First-principles data

| Crystal | Case | Functional | Remark | XPS chemical shift of Zn 2p3/2 from the substrate component [eV] |
|---|---|---|---|---|
| hydroxylated wurtzite ZnO(0001), with 5.6 bridging OH per nm² | surface Zn atom (bonded to 3 O, and to N of the adsorbate; 1.2 Å below the adsorbate-free surface's top heavy atom; one of 2 alike) beside the adsorbed product of the step OH* + NH3 → NH2* + H2O, coverage 0.92 per nm² | HSE06 ΔSCF on r2SCAN+rVV10 geometries | the slab has an unscreened polarization field; the slab's own field lowers the top's lines by roughly 0.2 eV against the substrate's; the product may have lower forms | 0.18 |